Crystal & Space group & System & Functional & Remark & Result \\
\hline
H interstitial in amorphous Al-Sn-Zn-O (Al:Sn:Zn = 1:2:4) & - & mean over sites & HSE06 & a learned potential made the glass; not checked against measurements & lowest barrier for a single proton hop to another O in the +1 charge state 0.63 eV \\
cubic yttrium oxide & - & (Zr(Y)–Hᵢ) defect complex, charge 0, on the Y site with 6 O at 2.28 Å, atom: Zr with 6 O at 2.07 to 2.15 Å, part of the defect & r2SCAN ΔSCF & such values missed their lab check, which had only other elements & Zr 3d core-level binding energy shift relative to substitutional Zr on the Y site in charge state +1 -0.26 eV; initial-state contribution to the Zr 3d core-level shift relative to substitutional Zr on the Y site in charge state +1 -0.28 eV; final-state relaxation contribution to the Zr 3d BE shift (reference: Zr on the Y sublattice at charge +1) 0.02 eV \\
a free-standing (101) film of 8 cation layers cut from polar orthorhombic (Pca21) ZrO2 & - & polar axis c, with 1 × (O replaced by NH) on each face per 37 Å² cell & HSE06 on r2SCAN+rVV10 geometries & not checked against measurements; it may have no barrier to the lower form; sensitive to the arrangement of H; only metastable & vacuum-level shift on going from the negatively to the positively polarised face -1.70 eV \\
Ti3SiC2 & P63/mmc & Ca on Si's site & PBEsol on r2SCAN geometries & not checked against measurements & Ca impurity formation energy, referenced to bulk Ca and bulk Si 2.86 eV \\
(101) surface of α-cristobalite SiO₂ with a single-silanol density of 4.9 nm⁻² & - & N atom (in C6H17N3Zr; bonded to 2 C and Zr; N-C 1.35 to 1.46 Å, N-Zr 2.10 Å) of the adsorbed product of the step O-Zr(NMe2)3* + H → O-Zr(NMe2)2(NMeCH2)* + H2 (earlier: Zr(NMe2)4 binds at O-H and loses NMe2 as HNMe2), coverage 0.61 per nm² & r2SCAN ΔSCF on r2SCAN+rVV10 geometries & its lab check passed, but had no case like this; the product may have lower forms & N 1s BE (vs. E_vac of the adsorbate-free surface, one-point calibration to experiment) 403.42 eV \\
bare m-WO₃(001) surface & - & ordered monolayer of the thiol C7H8S (R-SH → RS* + H*, R = benzyl, H* on a surface anion) & r2SCAN+rVV10 on rev-vdW-DF2 geometries & this kind of calculation missed its lab check; at one density or more, protons moved, so the layer isn't quite the equation's product & packing density with the lower energy per molecule (1.84 vs. 3.69) 3.69 molecules/nm² \\
a single Sn adatom on Zn(0001) & - & - & transition-state theory on PBEsol with r2SCAN+rVV10's prefactor & the same calculation in r2SCAN+rVV10 missed its lab check on barriers; only a scale, as the barrier is under 3 kT & per-path rate constant for hopping in the lowest-barrier direction at 25 °C 1.4e+11 s⁻¹; per-path rate constant for hopping in the lowest-barrier direction at 100 °C 2.3e+11 s⁻¹; per-path rate constant for hopping in the lowest-barrier direction at 250 °C 4.2e+11 s⁻¹; per-path rate constant for hopping in the lowest-barrier direction at 400 °C 5.8e+11 s⁻¹ \\
loss of one H atom from adsorbed Rh(CH₂CHCH₂)(CO)₂ to the Rh(211) surface, leaving Rh(CH₂CHCH)(CO)₂* and H*, at a CO precoverage of 7.5 per nm² & - & 1.07 nm² cell & rev-vdW-DF2 & this method missed its lab check on clean surfaces' barriers; the barrier may be too high, as the path starts above the reactants' lowest state; the layer rearranges into a higher form than its reference, and a lower one may exist & saddle-point energy with respect to the gaseous reactant -1.84 eV \\
c-silicon & - & (Pt(Si)–Liᵢ) defect complex, charge +1, atom: Li with 9 Si at 2.44 to 2.73 Å and 1 Pt at 2.55 Å, part of the defect & PBEsol ΔSCF on r2SCAN geometries & such values missed their lab check, which had only other elements; the ground state's spin is unsure; one k-point can split like atoms by about 0.3 eV & Li 1s core-level binding energy shift relative to interstitial Li in charge state +1 -0.66 eV \\
gaseous Ga(NEt2)3 & - & name: tris(diethylamido)gallium & binary-encounter-Bethe (BEB) theory on Hartree-Fock orbitals with an ωB97M-V threshold & this method missed its lab check & total electron ionization (EI) cross-section maximum 41.0 Å² \\
zinc-blende boron arsenide & - & Ni(B) center, net spin 2 μB at charge -1 and 1 μB at charge -2 & HISS & such values missed their lab check & photon energy of vertical emission on electron capture at charge -1, if radiative 0.24 eV; vertical photoionisation energy for electron release from charge state -2 0.51 eV; vertical photoluminescence energy for hole capture at charge -2 1.63 eV; vertical excitation energy from the VBM to the defect level, initial charge state -1 1.91 eV \\
a-InGaZnO (In:Ga:Zn = 2:1:3) & - & O atom (neighbours Ga at 1.85 Å (which has 4 O), In at 2.03 Å (4 O), In at 2.18 Å (5 O); 2.21 Å from the defect) at an O vacancy (charge +2; the missing O was bonded to 3 In and 1 Ga; nearest metals In at 2.2 Å, In at 2.3 Å, In at 2.5 Å, Ga at 2.6 Å and Ga at 3.1 Å) & r2SCAN & such values missed their lab check; a learned potential made the glass & oxygen-17 quadrupolar coupling C_Q 6.19 MHz; η_Q 0.37 \\
otherwise clean Ge(001)-(2×1) surface & - & reaction PHC(CH3)3* → PC(CH3)3* + H* (decomposition of an adsorbed fragment; the group's H moves to a surface Ge atom that is three or more bonds from its site, and its P atom bonds to a surface Ge atom that is two bonds from its site) at the two atoms of one dimer (Ge-PHC(CH3)3 and Ge-H), 2.56 nm² cell & rev-vdW-DF2//r2SCAN+rVV10 & r2SCAN+rVV10 missed its lab check on barriers & E_act 1.25 eV; reverse barrier 0.95 eV \\
alpha-alumina & - & Alᵢ center, net spin 1 μB at charge +2 and 0 μB at charge +1 & DD-r2SCAN & one charge is never the lowest (negative U); such values missed their lab check & Franck–Condon energy E_FC in final charge state +2, from the ground-state geometry of initial charge state +1 2.02 eV; Huang–Rhys factor S for relaxation in charge state +2 from the geometry of charge state +1 29; effective mode energy in charge state +2, one-dimensional +2/+1 configuration coordinate 64 meV; Franck–Condon energy E_FC in final charge state +1, from the ground-state geometry of initial charge state +2 1.99 eV; Huang–Rhys factor S for relaxation in charge state +1 from the geometry of charge state +2 29; effective mode energy in charge state +1, one-dimensional +2/+1 configuration coordinate 63 meV \\
4H-silicon carbide & - & (Ti(Si)–V(C)) defect complex, 4H polytype, charge +2, on the C site with 4 Si at 1.88 to 1.90 Å and the Si site with 4 C at 1.88 to 1.89 Å, atom: Ti with 3 C at 1.99 to 2.04 Å, part of the defect & HSE06 ΔSCF on r2SCAN geometries & such values missed their lab check, which had only other elements & Ti 2p core-level binding energy shift relative to substitutional Ti on the Si site in charge state 0 1.43 eV \\
amorphous In-Zn oxide (In:Zn = 1:3) & - & O atom (bonded to 1 In and 3 Zn; 3.08 Å from the defect) at interstitial H (charge +1; as a hydroxyl; nearest metals Zn at 2.3 Å, In at 2.5 Å, In at 2.5 Å, In at 2.7 Å and In at 2.8 Å) & r2SCAN & such values missed their lab check; a learned potential made the glass; the sign means little, as η is near 1 & oxygen-17 quadrupolar coupling C_Q 1.59 MHz; η_Q 0.98 \\
the reaction H2O* → OH* + H* on Mo(321) precovered with 1.2 C6H6 per nm² & - & 1.67 nm² cell & harmonic transition-state theory on RPBE//rev-vdW-DF2 & - & 200 °C forward rate constant, log10(k/s⁻¹) 7.8; 300 °C forward rate constant, log10(k/s⁻¹) 8.6; 400 °C forward rate constant, log10(k/s⁻¹) 9.3; log10 of the reverse rate constant in s⁻¹ at 300 °C, per site at unit coverages -4.8 \\
bare (0001)-oriented ruthenium surface & - & C atom (bonded to 2 H, N and C; one of 2 alike) of intact adsorbed HNEt2, coverage 0.99 per nm² & r2SCAN ΔSCF on r2SCAN+rVV10 geometries & its lab check passed, but had no case like this & C 1s BE (vs. E_F, one-point calibration to experiment) 285.60 eV \\
dissociation of cyclo[CH(O)CHCH₂CH₂CHCH]* into chd* and O* on the Ir(100) surface & - & chd: 1,3-cyclohexadiene & r2SCAN+rVV10//rev-vdW-DF2 & not checked against measurements & surface reaction energy ΔE, each adsorbate in its own cell -0.40 eV \\
(Zn, Ti) co-doped layered hexagonal AlN with 8.33% Zn and 8.33% Ti on the cation sites, layers held flat & - & clamped to the wurtzite phase's (0001) plane at -2% biaxial strain, one quasi-random Al40Zn4Ti4N48 cell & r2SCAN+rVV10 & - & effective coordination number of nitrogen 3.3; average length of bonds to N 1.795 angstrom \\
B-niobium pentoxide & - & Sr(Nb) center & r2SCAN & - & nearest-neighbour Sr–O distance, charge state -1 2.34 angstrom; Sr off-site displacement, q = -1 0.46 angstrom; nearest-neighbour Sr–O distance, charge state -3 2.26 angstrom; Sr off-site displacement, q = -3 0.14 angstrom \\
monoclinic gallium oxide & - & (Cl(O)–Mg(Ga)) defect complex, charge +1, spin 1/2, on the O site with 3 Ga at a mean 1.91 Å and the Ga site with 6 O at a mean 2.00 Å, about C1 symmetry, nucleus: Ga with 6 O at 1.93 to 2.09 Å, 2.09 Å from the atom with the most spin & DD-PBE0 on HSE06 geometries & the isotropic part lacks core polarization & A_iso(⁶⁹Ga) -40.8 MHz; anisotropic part (A∥ − a_iso)/2 of the ⁶⁹Ga hyperfine interaction -0.37 MHz \\
Al3Ir & P63/mmc & free-standing 0.46 nm thick (10-10) film, 4 atomic layers, both faces Al-terminated, 300 K, current along [0001] & PBEsol on rescaled r2SCAN geometries & not checked against measurements; partly reconstructed from the ideal cut & ballistic conductance per unit width for a Fermi level shift of -0.2 eV 2.63 G₀/nm; ballistic conductance per unit width for a Fermi level shift of -0.1 eV 3.08 G₀/nm; ballistic conductance per unit width for a Fermi level shift of +0.1 eV 4.32 G₀/nm; ballistic conductance per unit width for a Fermi level shift of +0.2 eV 4.16 G₀/nm \\
tungsten carbide & P-6m2, hexagonal & interstitial antimony (Sbᵢ) diffusion & PBEsol on r2SCAN geometries & not checked against measurements & barrier to migration parallel to the (001) plane 4.36 eV; upper bound on the barrier to 3D long-range migration, E_m 6.18 eV; formation energy of the highest transition state for Sb migration, referenced to bulk Sb 17.15 eV \\
reaction AlH3(N(CH3)3)* → AlH3* + N(CH3)3* on Al-terminated Al3Ti(110) precovered with 7.1 CH3 per nm² & - & 1.4 nm² cell & rev-vdW-DF2 & this method missed its lab check on clean surfaces' barriers; an adsorbed state may be short-lived; the layer has a lower arrangement that the search missed; the search may have missed a lower arrangement of the layer; the layer is metastable & forward activation barrier from the adsorbed reactant 0.25 eV \\
amorphous oxide of In and Ga in the atomic ratio 1:1 & - & In atom (bonded to 5 O; 2.80 Å from the defect) at an O vacancy (charge +2; the missing O was bonded to 3 In and 1 Ga; nearest metals In at 2.3 Å, Ga at 2.4 Å, In at 2.6 Å, In at 2.8 Å and In at 3.8 Å) & LAK on r2SCAN geometries & such values missed their lab check, which had only other elements; a learned potential made the glass; the sign means little, as η is near 1 & ¹¹⁵In quadrupolar coupling constant C_Q 436 MHz \\
cluster of 5 Mn atoms on a single layer of 1T-PtSe₂ & - & - & r2SCAN+rVV10 & a lower structure may have been missed; this method missed its lab check; reactions weren't searched for, so a lower one may exist & ΔE (surface-bond-breaking vs lowest-energy intact configuration) -6.92 eV \\
rhombohedral bismuth telluride & - & Sr(Bi) center, with the pure elements as reservoirs & r2SCAN+rVV10 with HSE06 band edges & not checked against measurements & energy of defect formation with the Fermi level at the gap centre -2.86 eV; most stable charge state with the Fermi level at midgap -1 e \\
NbN & P-6m2 & Os migration by the vacancy mechanism, on Nb's site, paired with a vacancy of Nb & r2SCAN & this method missed its lab check & Q at fixed vacancy concentration 2.13 eV \\
Co substituting for Al at the coincidence interface of Al-terminated θ-CuAl2(001) with Ti(0001) & - & one solute atom per 1.08 nm², matched at 3:15 surface cells, rotated by 15°, Ti strained by 0.1% and -3.6% & r2SCAN & this method missed its lab check; an idealized interface, with no sites tried inside the Ti; the partner has distorted; may depend strongly on the coverage; the host has moments that may be an artifact; the interface was relaxed in a higher electronic state; the conductor would break within itself first; the fracture surfaces are metastable & free-surface minus interface segregation energy per solute atom (Rice-Wang, negative = embrittling), with the solute on the CuAl₂ fracture surface 0.69 eV; shift in the work of separation per unit interface area due to segregation, for cleavage leaving the solute on CuAl₂ 0.10 J m-2 \\
a-InGaZnO (In:Ga:Zn = 1:1:4) & - & Zn atom (bonded to 4 O; 4.00 Å from the defect) at an O vacancy with one H 2.1 Å away (charge -1; as H on metal; the missing O was bonded to 1 Ga and 2 Zn; the metals nearest to the vacant site are Ga at 1.5 Å, Zn at 1.6 Å, Zn at 1.9 Å, Ga at 3.3 Å and Zn at 3.4 Å) & r2SCAN & such values missed their lab check; a learned potential made the glass; it may ionize in a larger cell; metals trap two of the electrons, and in HSE06 such forms are almost never as stable as charge +1 & QCC C_Q for Zn-67 13.6 MHz; η_Q 0.74 \\
atomic I adsorbed on Si-terminated tetragonal WSi2(112) precovered with 6.4 Br per nm² & - & 1.24 nm² cell & RPBE//rev-vdW-DF2 & the same calculation in rev-vdW-DF2 missed its lab check on clean surfaces; the surface itself rearranges; the layer rearranges into a higher form than its reference, and a lower one may exist; the layer has a lower arrangement that the search missed & adsorption energy (negative values indicate binding) -1.15 eV; adsorption energy relative to that on the clean surface (positive = destabilized) 1.21 eV \\